Computed values

ZnCd<sub>2</sub>Hg<sub>3</sub>Te<sub>6</sub> in P1, #1 by PBEsol -> energy of mixing from ZnHgTe2 and CdHgTe2 in the Cm structure 1.722 meV/atom